Ag in #166, substitutional Au (site 1 of 2), doped with 16.7% gold | r2SCAN meta-GGA | length of lattice vector a 2.887 angstrom | unit-cell parameter c 21.63 angstrom | average of the 12 shortest interatomic distances from the doping site 2.914 angstrom | change in average atomic volume 0.038 %
Cr<sub>4</sub>MnVO<sub>8</sub> in #216 | PW91 (remark: not the ground state) | ΔH<sub>f</sub> -1.86 eV per atom
SiTe<sub>2</sub>, Si-site In in a sheet, doped with 25% indium | GGA-PBE | average DOS within approximately ±0.4 eV of the Fermi level 0.458 states/eV per atom
SnGeTe2 in Cm, (010) surface, 8.5 Å film | DFT-LDA (remark: doubtful) | mean NN distance 2.807 angstrom
InGa<sub>3</sub>Se<sub>2</sub>S<sub>2</sub> in #156, neutral Se vacancy (next to 3 In), 32-atom simulation cell, with respect to the elemental phases | MACE-MPA-0+D3(BJ) (machine-learned potential) | formation energy 1.51 eV
Cd<sub>2</sub>SeS in #115 | GGA-PBE | bulk modulus B 50 GPa
W<sub>3</sub>MoO<sub>12</sub> in #99 | HSE06@PBE | theoretical widest DOS gap near the Fermi level E<sub>F</sub> 1.794 eV | theoretical occupied-unoccupied gap 1.794 eV
Zn<sub>3</sub>BN<sub>3</sub> in #123, neutral N vacancy (6-fold site), supercell size: 28 atoms | GGA-PBE | average DOS within approximately ±0.4 eV of the Fermi level 0.101 states/eV per atom